- RbU₂O₆ (space group P4/nmm), share: 10: HSE06 with 10% exact exchange HSE06 gap at a Fock exchange fraction of 10% 1.05 eV
- CrTiO3 (space group Cc), share: 10: HSE06 with 10% exact exchange HSE06 gap at a Fock exchange fraction of 10% 0.12 eV